Computed values

α-cristobalite SiO2 (101) with silanol number αOH = 4.9 nm⁻² (single silanols), N atom (in C8H21HfN2S; bonded to 2 C and Hf; one of 2 alike) of the adsorbed product of the step O-Hf(NEt2)3* + H2S → O-Hf(NEt2)2(SH)* + HNEt2 (earlier: Hf(NEt2)4 binds at O-H and loses NEt2 as HNEt2), adsorption density 0.61 nm⁻² by r2SCAN+rVV10 (remark: the product may have lower forms) => shortest N–C bond length 1.46 Å, maximum N–C bond length 1.47 Å, d_N-Hf 2.01 Å, vertical distance above the highest heavy atom of the adsorbate-free surface 2.6 Å
silicon-I, Fe–B complex (Fe_i–B_Si), charge +1, Cs but nearly C3v symmetry, local vibrational mode: the highest of 2 by RPBE at r2SCAN's lattice => ω_harm (64-site cell, 1 k-point) 628 1/cm
HfSiO4 (hafnium silicate) (space group I41/amd, No. 141), Y–Si complex (Y_Hf–Si_Hf), charge -2, spin 1/2, about C1 symmetry, nucleus: O with 2 Si at 1.65 to 1.70 Å and 1 Y at 2.39 Å, 1.7 Å from the atom with the most spin by hybrid DFT (HSE06) => net p-electron spin within the atom's projector augmented-wave sphere 0.031 electrons
amorphous gallium-zinc oxide (1:1 Ga:Zn), O atom (bonded to 1 Ga and 2 Zn at 1.80 to 1.95 Å) (the highest in coupling of 3 such), melt-quench model no. 6, without defects by r2SCAN with semicore states (remark: such values missed their lab check; a learned potential made the glass) => C_Q (e²qQ/h) of ¹⁷O 4.83 MHz
wurtzite aluminum nitride, Na replacing Al (Na_Al), μ_tot(q = -1) = 1 μB, μ_tot(q = -2) = 0 μB by DD-r2SCAN (remark: from an extrapolated curve; such barriers missed their lab check, and real ones can be far lower) => classical hole capture barrier at charge -2 from the configuration coordinate diagram 1.07 eV
O vacancy near the interface of orthorhombic Hf0.5Zr0.5O2(100) on amorphous SiO2, depth 0.7 Å into o-Hf0.5Zr0.5O2 measured from interface 1, 1 Hf + 1 Zr coordination by DFT (r2SCAN) (remark: one site in one model; a lower state of another sort isn't counted; the same calculation in HSE06 missed its lab check) => E(+2/+1) − Ev, orthorhombic Hf0.5Zr0.5O2 3.58 eV
clean anatase-TiO2(101) slab, Cl atom (bonded to Hf) of intact adsorbed HfCl4, adsorption density 0.86 nm⁻² by r2SCAN ΔSCF on r2SCAN+rVV10 geometries (remark: its lab check passed, but had no case like this) => Cl 2p3/2 core-level binding energy (CLBE, from the surface's pre-adsorption vacuum level, aligned to one measured peak) 203.44 eV
wurtzite GaN (space group P63mc), Al on Ga's site next to B on Ga's site, charge +1, spin 1/2, about Cs symmetry, nucleus: Ga with 4 N at 1.93 to 2.05 Å, 5.21 Å from the atom with the most spin by PBEsol on HSE06 geometries (remark: the isotropic part lacks core polarization) => A_iso(⁶⁹Ga) -10.9 MHz, ⁶⁹Ga anisotropic hyperfine parameter b (A∥ = a + 2b) 1.32 MHz
gaseous CoCl(OH), name: chloro(hydroxo)cobalt by binary-encounter-Bethe (BEB) theory on G0W0 levels//ωB97X-D3(BJ) (remark: not checked against measurements) => total ionization cross section at an incident electron energy of 12 eV 0.106 Å², total ionization cross section at an incident electron energy of 15 eV 1.10 Å², total ionization cross section at an incident electron energy of 20 eV 2.85 Å², total ionization cross section at an incident electron energy of 30 eV 5.34 Å², total ionization cross section at an incident electron energy of 50 eV 7.69 Å², total ionization cross section at an incident electron energy of 70 eV 8.42 Å²
alpha-alumina (space group R-3c, No. 167), La–C complex (La_Al–C_Al), charge -1, atom: O with 1 C at 1.38 Å, 2 Al at 1.95 Å and 1 La at 2.20 Å, 1.4 Å from the defect by r2SCAN ΔSCF (remark: such values missed their lab check) => binding-energy shift of the O 1s photoemission peak from its position in the defect-free material 0.72 eV, initial-state O 1s binding-energy shift with respect to the pristine crystal 0.98 eV, final-state relaxation contribution to the O 1s BE shift from the perfect-lattice value -0.26 eV
bixbyite indium oxide (space group Ia-3, No. 206), O–Sn complex (O_i–Sn_In), charge 0, spin 1/2, on the In site with 6 O at a mean 2.19 Å, about C1 symmetry, nucleus: O with 4 In at 2.08 to 2.25 Å, 2.52 Å from the atom with the most spin by PBEsol on HSE06 geometries (remark: this charge is never the stable one) => ¹⁷O hyperfine coupling (Axx + Ayy + Azz)/3 -5.47 MHz, anisotropic part b of the ¹⁷O hyperfine interaction (A∥ = a_iso + 2b) -6.10 MHz, ¹⁷O CQ 1.01 MHz, local spin population from Voronoi analysis 0.036 electrons
reaction IrCp(CO)2* → Ir(CO)2* + (Cp)* on Ir(111) precovered with 1.9 (Cp) per nm², lateral cell area: 1.61 nm² by harmonic transition-state theory on RPBE//rev-vdW-DF2 (remark: the layer has a lower arrangement that the search missed; may be too fast, as any rise to the separated fragments isn't counted) => log10 of the probability of reaction per impinging gas molecule at 300 °C, provided the layer does not block it -8.5